Calculated properties

Compound; Symmetry; Case; Method; Remark; Defect formation energy [eV]
AuSnAs; P1, triclinic; neutral Sn_As center, 36-atom cell, from the pure elements; r²SCAN; -; 0.50
Y10Ga3Sb3; P-62m; neutral H interstitial, 32-atom cell, from the pure elements; vdW-DF2; doubtful: it includes the strain energy of another functional's geometry; -0.94
Ti6Al2N; P-3m1; neutral Ti-on-Al antisite, 27-atom cell, from the pure elements; optB88-vdW; doubtful: it includes the strain energy of another functional's geometry; 1.39
K₂BaCuN₆O₁₂; Fmmm, orthorhombic; neutral Vac_O center (site 3 of 3), 44-atom cell, from the pure elements; r2SCAN+rVV10; doubtful: it includes the strain energy of another functional's geometry; 2.13
Sr2NH; R-3m; neutral Cu interstitial, 28-atom cell, from the pure elements; r²SCAN; -; 2.78
TiNiCu4Al2; Pmmm; neutral Ni-on-Al antisite (next to 2 Al, 8 Cu and 2 Ti), 32-atom cell, from the pure elements; LDA; doubtful: it includes the strain energy of another functional's geometry; 0.24
Mg₂ZrRh; F4̄3m, cubic; neutral Vac_Rh center, 32-atom cell, from the pure elements; LDA; -; 3.07
InGa₅AlAs₇; R3m, rhombohedral; neutral Vac_As center (site 7 of 7), 42-atom cell, from the pure elements; r2SCAN+D3(BJ)-ATM; doubtful; 3.81
YbRu₂P₂; I4/mmm, tetragonal; neutral Vac_P center, 25-atom cell, from the pure elements; HSE06; doubtful: it includes the strain energy of another functional's geometry; 4.70
Pd₉Cu₂Zn; P4/mmm, tetragonal; neutral Hᵢ center, 48-atom cell, from the pure elements; PBEsol; -; -0.24
Ge₃BiGaTe₆; Cm, monoclinic; neutral Vac_Te center (site 2 of 6), 33-atom cell, from the pure elements; r²SCAN; doubtful: it includes the strain energy of another functional's geometry; 1.04
Sn₃Ge₉Si₂; P1, triclinic; neutral Vac_Si center (site 2 of 2), 28-atom cell, from the pure elements; HSE06; doubtful: it includes the strain energy of another functional's geometry; 2.13
Hf₂MoGa₅; I4/mmm, tetragonal; neutral Vac_Ga center (next to 8 Ga and 4 Hf), 32-atom cell, from the pure elements; r²SCAN; -; 0.24
K₂PdF₄; P4/mmm, tetragonal; neutral Vac_Pd center, 28-atom cell, from the pure elements; LDA; doubtful: it includes the strain energy of another functional's geometry; 4.00
Mg₄Au₃Ga; P4/mmm, tetragonal; neutral Vac_Mg center (8-fold site), 32-atom cell, from the pure elements; r²SCAN; doubtful; 1.62
Ti2AgAl3; Amm2; neutral Ag vacancy, 36-atom cell, from the pure elements; PET-OMat-S (machine-learned potential); -; 1.63
SnSi₆Ge₇; Cm, monoclinic; neutral Vac_Ge center (site 4 of 7), 42-atom cell, from the pure elements; MS1; doubtful: it includes the strain energy of another functional's geometry; 2.35
Ga₂AlNAs₂; Cm, monoclinic; neutral Vac_Al center, 36-atom cell, from the pure elements; PET-OMat-S (machine-learned potential); -; 3.82
Mg₅CuZn₄; P4/mmm, tetragonal; neutral Mg_Zn center (14-fold site), 40-atom cell, from the pure elements; HSE06; doubtful: it includes the strain energy of another functional's geometry; 0.36
NbMo₆; R3̄, rhombohedral; neutral Mo_Nb center, 35-atom cell, Nb-rich; r2SCAN+D3(BJ)-ATM; -; 0.31
Ca3Sn; P63/mmc; neutral Sn vacancy, 24-atom cell, Sn-rich; PET-OMat-S (machine-learned potential); -; 3.35
Cs₄AsI; R3̄m, rhombohedral; neutral Vac_Cs center (next to 1 As), 24-atom cell, from the pure elements; r²SCAN; -; 1.04
Ca2MnPt4Ga3; P-4m2; neutral Ga-on-Pt antisite (site 1 of 3), 30-atom cell, from the pure elements; MACE-MPA-0 (machine-learned potential); -; 1.16
SrSnGeO₅; C2/c, monoclinic; neutral Vac_Sn center, 32-atom cell, from the pure elements; HSE06; doubtful: it includes the strain energy of another functional's geometry; 12.62